Computed values

| crystal | symmetry | case | theory | remark | result |
|---|---|---|---|---|---|
| Zr$_{6}$AlSb | P-6m2 | at 7.5 GPa | DFT (PBE) | - | density of states within about 0.2 eV of the Fermi level 0.797 states/eV per atom |
| Pb2CGe | Pmn21 | - | DFT (r2SCAN) | - | density of states within about 0.2 eV of the Fermi level 0.130 states/eV per atom |
| Ta$_{3}$Al$_{2}$C$_{3}$Si$_{2}$ | R3m | +1.5% biaxial strain in the (10-10) plane | DFT (PBEsol) | - | density of states within about 0.2 eV of the Fermi level 0.238 states/eV per atom; energy relative to the unstrained cell 7.117 meV/atom; mean in-plane stress, positive in tension 5.922 GPa |
| LiAgGa$_{2}$ | Fm-3m | - | DFT (PBEsol) | - | density of states within about 0.2 eV of the Fermi level 0.292 states/eV per atom; mean Fermi velocity 11.68 10⁵ m/s; elastic constant C11 68.09 GPa; elastic constant C12 68.42 GPa; elastic constant C44 42.04 GPa |
| GeScGaTe$_{4}$ | R3m | - | PW91 | - | density of states within about 0.2 eV of the Fermi level 0.416 states/eV per atom |
| Ni$_{3}$Al$_{2}$Sb$_{2}$ | Cm | +2.4% shear strain between [001] and [010] | DFT (r2SCAN) | - | density of states within about 0.2 eV of the Fermi level 0.398 states/eV per atom |
| Pt$_{2}$Se$_{3}$Te | P3m1 | -2.4% biaxial strain in the (0001) plane, other dimensions held | rev-vdW-DF2 | - | density of states within about 0.2 eV of the Fermi level 0.532 states/eV per atom; energy relative to the unstrained cell 11.99 meV/atom; mean in-plane stress, positive in tension -3.804 GPa |
| FeCo$_{2}$Si | Fm-3m | +1% biaxial strain in the (001) plane, other dimensions held | DFT (PBE) | doubtful | density of states within about 0.2 eV of the Fermi level 0.710 states/eV per atom; spin polarisation near the Fermi level -49.67 % |
| La$_{2}$NP | R-3m | +0.5% biaxial strain in the (0001) plane | PW91 | doubtful | density of states within about 0.2 eV of the Fermi level 0.114 states/eV per atom |
| Sc | R-3m | - | DFT (PBE) | - | density of states within about 0.2 eV of the Fermi level 1.972 states/eV per atom; mean Fermi velocity 1.985 10⁵ m/s; energy relative to the hcp structure 14.11 meV/atom |
| Pb$_{2}$TiRuO$_{6}$ | Pmm2 | +0.8% biaxial strain in the (001) plane | vdW-DF-cx | doubtful: the k-mesh, or the interpolation on it, may be too coarse | density of states within about 0.2 eV of the Fermi level 0.392 states/eV per atom; spin polarisation near the Fermi level 16.32 % |
| SrAlSi | P-6m2 | - | DFT (r2SCAN) | - | density of states within about 0.2 eV of the Fermi level 0.387 states/eV per atom; mean Fermi velocity 6.009 10⁵ m/s |
| CrZrCN | R3m | - | DFT (PBE) | not the ground state | density of states within about 0.2 eV of the Fermi level 0.490 states/eV per atom; mean Fermi velocity 3.244 10⁵ m/s; spin polarisation near the Fermi level 52.70 %; largest spin moment on one atom 2.364 μB; Drude plasma energy (mean over directions) 4.489 eV; Drude plasma energy (in the basal plane) 4.377 eV |
| As1 Br1 Sn2 | Amm2, No. 38 | pressure: 0.5 GPa | DFT (LDA) | doubtful | density of states within about 0.2 eV of the Fermi level 0.200 states/eV per atom |
| CoNiSi4 | P4/mmm | -2.4% biaxial strain in the (001) plane | MS2 | - | density of states within about 0.2 eV of the Fermi level 0.169 states/eV per atom |
| PbSiAs$_{2}$ | R3m | on the lattice of PbSiSb2 | revTPSS | - | density of states within about 0.2 eV of the Fermi level 0.539 states/eV per atom; mean Fermi velocity 6.258 10⁵ m/s |
| VMoN$_{2}$ | P-6m2 | - | DFT (PBE) | - | density of states within about 0.2 eV of the Fermi level 0.468 states/eV per atom; mean Fermi velocity 4.254 10⁵ m/s |
| Sr$_{3}$Ni$_{2}$O$_{5}$ | Immm | +1.2% biaxial strain in the (100) plane | DFT (PBE) | - | density of states within about 0.2 eV of the Fermi level 0.498 states/eV per atom; spin polarisation near the Fermi level -61.05 %; largest spin moment on one atom 0.337 μB; energy relative to the unstrained cell 3.038 meV/atom; mean in-plane stress, positive in tension 2.925 GPa |
| MnFe | Pm-3m | -1.5% uniaxial strain along [111] | WC | - | density of states within about 0.2 eV of the Fermi level 1.121 states/eV per atom; mean Fermi velocity 3.086 10⁵ m/s; spin polarisation near the Fermi level 54.93 %; largest spin moment on one atom 1.610 μB |
| tetragonal rutile VO$_{2}$ | - | - | DFT (PBE) | - | density of states within about 0.2 eV of the Fermi level 0.503 states/eV per atom; spin polarisation near the Fermi level 99.45 %; largest spin moment on one atom 1.198 μB |
| Hg$_{3}$As$_{2}$ | Pn-3m | - | DFT (PBEsol) | - | density of states within about 0.2 eV of the Fermi level 0.444 states/eV per atom |
| CdSnO$_{2}$ | P4/nmm | at 3 GPa | DFT (r2SCAN) | - | density of states within about 0.2 eV of the Fermi level 0.169 states/eV per atom |
| IrCo$_{2}$NiAl$_{4}$ | Pmmm | - | DFT (PBEsol) | - | density of states within about 0.2 eV of the Fermi level 0.457 states/eV per atom; spin polarisation near the Fermi level 11.02 %; largest spin moment on one atom 0.337 μB |
| AgCo$_{3}$ | Pmmm | - | DFT (PBE) | - | density of states within about 0.2 eV of the Fermi level 1.089 states/eV per atom; mean Fermi velocity 2.780 10⁵ m/s; spin polarisation near the Fermi level -71.49 %; largest spin moment on one atom 1.713 μB |